First-principles data

Q: What does r2SCAN+rVV10 give for a neutral Se vacancy in Ca11LaCd10As9Se9 (Cm)?
A: The change in net magnetic moment per vacancy is 0.00 μB.

Task: estimate the r2SCAN meta-GGA result for a neutral O vacancy in DyTm3O6 (R3) (remark: 4f moments left out).
Answer: change in net magnetic moment per vacancy 0.00 μB

Task: estimate the r2SCAN meta-GGA result for the neutral V_O defect in rhombohedral lead hafnate (PbHfO₃) (R3̄, No. 148).
Answer: change in net magnetic moment per vacancy 0.00 μB

Q: What does r2SCAN meta-GGA give for the neutral V_O defect in monoclinic LiDyO₂ (P2₁/c, No. 14) (remark: 4f moments left out)?
A: The change in net magnetic moment per vacancy is 0.00 μB.

Q: What does r2SCAN meta-GGA give for a neutral Rh vacancy in NaCa2Mg8Rh4 (I4/mmm)?
A: The change in net magnetic moment per vacancy is 0.39 μB.

Q: What does r2SCAN+rVV10 give for the neutral V_Bi defect in tetragonal Y₂Bi₄O₈Te (P4/mmm, No. 123) (remark: unsure)?
A: The change in net magnetic moment per vacancy is 0.00 μB.

Task: estimate the r2SCAN meta-GGA result for the neutral V_Ni defect in orthorhombic W₂NiPt₃ (Pmmn, No. 59).
Answer: change in net magnetic moment per vacancy 0.00 μB

Q: What does r2SCAN meta-GGA give for a neutral N vacancy in LaB3N (I4/mmm)?
A: The change in net magnetic moment per vacancy is 0.00 μB.

Task: estimate the r2SCAN meta-GGA result for the neutral V_O defect in orthorhombic Pb₃Ru₃O₁₀ (Imm2, No. 44).
Answer: change in net magnetic moment per vacancy -0.84 μB

Q: What does r2SCAN+rVV10 give for the neutral V_Ge defect in stannite Ag₂CdGeSe₄ (I4̄2m, No. 121)?
A: The change in net magnetic moment per vacancy is 1.99 μB.

Task: estimate the r2SCAN meta-GGA result for the neutral V_O defect in orthorhombic Gd₂TiO₅.
Answer: change in net magnetic moment per vacancy 0.00 μB

Q: What does r2SCAN meta-GGA give for the neutral V_O defect in rhombohedral NaBe₂AlO₄ (R3̄m, No. 166)?
A: The change in net magnetic moment per vacancy is 0.00 μB.

Task: estimate the r2SCAN meta-GGA result for the neutral V_Al defect in orthorhombic Fe₃Al₂Si₄ (Cmcm, No. 63).
Answer: change in net magnetic moment per vacancy 0.00 μB

Task: estimate the r2SCAN meta-GGA result for the neutral V_O defect in orthorhombic yttrium molybdate (Pbcn, No. 60).
Answer: change in net magnetic moment per vacancy 0.00 μB

Task: estimate the r2SCAN meta-GGA result for the neutral V_Mg defect in monoclinic Mg₈Rh₄BeB₂₃ (Pm, No. 6).
Answer: change in net magnetic moment per vacancy 0.00 μB

Q: What does r2SCAN meta-GGA give for the neutral V_Ag defect in monoclinic Na₂Tl₅Ag₃Mg₂Hg₂S₁₄ (P2₁, No. 4)?
A: The change in net magnetic moment per vacancy is 0.00 μB.